At the HSE level, CoO (space group Cccm) shows a maximum local magnetic moment of 2.54 μB, a saturation magnetization of 0.00 T and a ferromagnetic stabilization energy relative to the lowest competing magnetic order of -24 meV per magnetic atom. When CoO (Fm-3m) is measured, the ordered moment is 3.8 μB (for Co, bulk). According to r²SCAN, RbTiF4 (space group P4/nmm) has a maximum local magnetic moment of 0.68 μB, a saturation magnetization of 0.00 T and a ferromagnetic stabilization energy relative to the lowest competing magnetic order of -23 meV per magnetic atom. According to r²SCAN, Cu2RuO5 (space group P2/m) has a maximum local magnetic moment of 0.72 μB, a saturation magnetization of 0.00 T and an absolute DOS spin polarization at EF of 0.00 %. According to r2SCAN+U, TlWO3 (space group I4_1/a) has a maximum local magnetic moment of 0.43 μB, a saturation magnetization of 0.14 T, an absolute DOS spin polarization at EF of 72 % and a ferromagnetic stabilization energy relative to the lowest competing magnetic order of 25 meV per magnetic atom. According to r2SCAN+rVV10, Co5Al2Te3 (space group P4/nmm) has a maximum local magnetic moment of 1.63 μB, a saturation magnetization of 0.00 T, an absolute DOS spin polarization at EF of 0.00 % and a ferromagnetic stabilization energy relative to the lowest competing magnetic order of -46 meV per magnetic atom. According to r²SCAN, Fe4ZrO8 (space group C2) has a maximum local magnetic moment of 3.88 μB, a saturation magnetization of 0.00 T and a ferromagnetic stabilization energy relative to the lowest competing magnetic order of -159 meV per magnetic atom. At the r²SCAN level, Ag4RuO5 (space group P-1) shows a maximum local magnetic moment of 1.25 μB and a ferromagnetic stabilization energy relative to the lowest competing magnetic order of -36 meV per magnetic atom. At the r²SCAN level, BaCu2O3 (space group I4_1/amd) shows a maximum local magnetic moment of 0.56 μB, a saturation magnetization of 0.00 T and a ferromagnetic stabilization energy relative to the lowest competing magnetic order of -52 meV per magnetic atom. At the r²SCAN level, CoAgSnGe2 (space group I4/mmm) (remark: the magnetic order is undecided) shows a maximum local magnetic moment of 0.24 μB, a saturation magnetization of 0.00 T, an absolute DOS spin polarization at EF of 0.00 % and a ferromagnetic stabilization energy relative to the lowest competing magnetic order of -1 meV per magnetic atom. According to r2SCAN+U, SrFe2O4 (space group P2_1) has a maximum local magnetic moment of 3.68 μB, a saturation magnetization of 0.00 T and a ferromagnetic stabilization energy relative to the lowest competing magnetic order of -286 meV per magnetic atom. At the r2SCAN+rVV10 level, CrRuO5 (space group P-1) shows a maximum local magnetic moment of 1.84 μB, a saturation magnetization of 0.14 T and an absolute DOS spin polarization at EF of 98 %. At the r²SCAN level, Cm6NiSi2 (space group P-62m) shows a maximum local magnetic moment of 7.15 μB, a saturation magnetization of 2.35 T, an absolute DOS spin polarization at EF of 18 % and a ferromagnetic stabilization energy relative to the lowest competing magnetic order of 9 meV per magnetic atom. According to r²SCAN, BaHfAl (space group Pmmn) (remark: the magnetic order is undecided) has a maximum local magnetic moment of 0.11 μB, a saturation magnetization of 0.00 T and an absolute DOS spin polarization at EF of 23 %. At the r²SCAN level, MnInAl2 (space group P4/nmm) (remark: the magnetic order is undecided) shows a maximum local magnetic moment of 3.13 μB, an absolute DOS spin polarization at EF of 4 % and a ferromagnetic stabilization energy relative to the lowest competing magnetic order of -18 meV per magnetic atom. According to GGA-PBEsol, NiPd2CuAu4 (space group P4/mmm) (remark: the magnetic order is undecided) has a maximum local magnetic moment of 0.28 μB, a saturation magnetization of 0.03 T, an absolute DOS spin polarization at EF of 32 % and a ferromagnetic stabilization energy relative to the lowest competing magnetic order of 1 meV per magnetic atom. According to r2SCAN+U, CsSrFe3O6 (space group P2_1) has a maximum local magnetic moment of 3.70 μB, a saturation magnetization of 0.00 T and a ferromagnetic stabilization energy relative to the lowest competing magnetic order of -270 meV per magnetic atom. At the r²SCAN level, Fe6NiRh4Ga (space group Pmmm) shows a maximum local magnetic moment of 3.40 μB, a saturation magnetization of 1.70 T, an absolute DOS spin polarization at EF of 51 % and a ferromagnetic stabilization energy relative to the lowest competing magnetic order of 43 meV per magnetic atom. At the r²SCAN level, Ta15CrC16 (space group Im-3m) shows a maximum local magnetic moment of 2.26 μB, a saturation magnetization of 0.00 T, an absolute DOS spin polarization at EF of 0.00 % and a ferromagnetic stabilization energy relative to the lowest competing magnetic order of -12 meV per magnetic atom. According to r2SCAN+U, FeScRuO5 (space group P2_1/c) has a maximum local magnetic moment of 3.82 μB, a saturation magnetization of 0.00 T and a ferromagnetic stabilization energy relative to the lowest competing magnetic order of -141 meV per magnetic atom. According to HSE, Sr2RuO5 (space group P2_1/c) has a maximum local magnetic moment of 0.90 μB, a saturation magnetization of 0.00 T and a ferromagnetic stabilization energy relative to the lowest competing magnetic order of -3 meV per magnetic atom. According to r²SCAN, ZnRh2O5 (space group Pnma) (remark: the magnetic order is undecided) has a maximum local magnetic moment of 0.41 μB, a saturation magnetization of 0.00 T, an absolute DOS spin polarization at EF of 0.00 % and a ferromagnetic stabilization energy relative to the lowest competing magnetic order of -3 meV per magnetic atom. At the GGA-PBEsol level, Zr2Fe2Sn (space group P4/mbm) (remark: the magnetic order is undecided) shows a maximum local magnetic moment of 1.54 μB, a saturation magnetization of 0.37 T, an absolute DOS spin polarization at EF of 10 % and a ferromagnetic stabilization energy relative to the lowest competing magnetic order of 4 meV per magnetic atom. According to r2SCAN+U, CaAgCoF6 (space group C2/c) (remark: the magnetic order is undecided) has a maximum local magnetic moment of 3.14 μB, a saturation magnetization of 0.00 T and a ferromagnetic stabilization energy relative to the lowest competing magnetic order of 0.0 meV per magnetic atom. According to r2SCAN+U, ZnV4O9 (space group P4/n) has a maximum local magnetic moment of 0.69 μB, a saturation magnetization of 0.00 T and a ferromagnetic stabilization energy relative to the lowest competing magnetic order of -31 meV per magnetic atom. At the r²SCAN level, Ti3CrC4 (space group Pm-3m) shows a maximum local magnetic moment of 1.80 μB, a saturation magnetization of 0.00 T, an absolute DOS spin polarization at EF of 0.00 % and a ferromagnetic stabilization energy relative to the lowest competing magnetic order of -182 meV per magnetic atom. According to GGA-PBEsol, Sc2Nb3Mn9Al (space group Imma) (remark: the magnetic order is undecided) has a maximum local magnetic moment of 0.53 μB, a saturation magnetization of 0.15 T, an absolute DOS spin polarization at EF of 10 % and a ferromagnetic stabilization energy relative to the lowest competing magnetic order of 1 meV per magnetic atom. According to r²SCAN, La2FeNiSi2 (space group P4/nmm) has a maximum local magnetic moment of 2.35 μB, a saturation magnetization of 0.00 T, an absolute DOS spin polarization at EF of 0.00 % and a ferromagnetic stabilization energy relative to the lowest competing magnetic order of -124 meV per magnetic atom. At the r2SCANh level, Fe4Mo3O14 (space group I-42m) (remark: the magnetic order is undecided) shows a maximum local magnetic moment of 3.89 μB, a saturation magnetization of 0.00 T and a ferromagnetic stabilization energy relative to the lowest competing magnetic order of -151 meV per magnetic atom. At the r²SCAN level, Tl5Y3S12 (space group C2/m) shows a maximum local magnetic moment of 0.17 μB, a saturation magnetization of 0.00 T and a ferromagnetic stabilization energy relative to the lowest competing magnetic order of -17 meV per magnetic atom. According to r²SCAN, MnCoAl2 (space group I4/mmm) has a maximum local magnetic moment of 3.12 μB, a saturation magnetization of 0.00 T, an absolute DOS spin polarization at EF of 0.00 % and a ferromagnetic stabilization energy relative to the lowest competing magnetic order of -46 meV per magnetic atom. At the r²SCAN level, Ac2Fe3Si4 (space group Cmcm) shows a maximum local magnetic moment of 2.42 μB, a saturation magnetization of 0.00 T, an absolute DOS spin polarization at EF of 0.00 % and a ferromagnetic stabilization energy relative to the lowest competing magnetic order of -61 meV per magnetic atom. At the r2SCAN+U level, TiNb2O4 (space group Pm) (remark: the magnetic order is undecided) shows a maximum local magnetic moment of 1.03 μB, a saturation magnetization of 0.10 T, an absolute DOS spin polarization at EF of 14 % and a ferromagnetic stabilization energy relative to the lowest competing magnetic order of -12 meV per magnetic atom.